SevenNet-0 (machine-learned potential) gives Be3ZnO3S (space group Pm) a frequency of the lowest Γ-point optical mode (negative values denote imaginary frequencies) of 100.3 1/cm.

PBE predicts that ordered SrHf$_{0.5}$Zr$_{0.5}$O$_{3}$ (space group I4/m) (-0.5% (001) biaxial strain) has a cell volume per atom of 14 A^3/atom.

WC predicts that LiZnP (space group F-43m) (+2.25% uniaxial strain along [110], other dimensions held) has an orientationally averaged effective hole mass (harmonic average) of 0.217 mₑ.

PBE gives ordered Si$_{0.375}$Ge$_{0.625}$ (space group P$\bar{4}$3m) a cell volume per atom of 23 A^3/atom.

SCAN predicts that vacancy-ordered double perovskite cesium chlorostannate has a computed band gap E$_{g}$ of 3.1 eV. In experiments on it, the band gap is 3.9 eV (vacancy-ordered double perovskite).

PET-OMAD-S (machine-learned potential) predicts that ordered Sn$_{0.75}$Si$_{0.25}$ (space group P$\bar{4}$m2) (-4.5% (100) biaxial strain) has an E(ε) − E(0) of 31.13 meV/atom and a ⟨σ$_{∥}$⟩ (tension positive) of -3.415 GPa.

MACE-MPA-0 (machine-learned potential) predicts that ordered In$_{0.75}$Ga$_{0.25}$P$_{0.5}$As$_{0.5}$ (space group Cm) (-0.8% (010) biaxial strain) has a cell volume per atom of 26 A^3/atom.

r2SCAN gives CaO2 (space group I4/mmm) an electron effective mass m* of 1.32 mₑ.

LDA predicts that O$_{6}$SrTi$_{2}$Zr (space group P4/mmm) (under 12 GPa) has a near-Fermi-level density of states (DOS, window half-width ≈ 0.2 eV) of 0.441 states/eV per atom.

r2SCAN predicts that cementite-type PPd$_{3}$ (uniaxial strain ∥ [010]: +0.8%) has a longest Pd bond length in the first coordination shell of 2.627 angstrom and an average strain perpendicular to the loading direction of -0.276 %.

SevenNet-l3i5 (machine-learned potential) predicts that MnFe5Co (space group Cm) has a B$_{0}$ of 160 GPa.

PET-OMat-S (machine-learned potential) predicts that NbO$_{8}$RuV$_{2}$ (space group Cm) has a G$_{VRH}$ of 53.34 GPa and an E$_{VRH}$ of 143.4 GPa.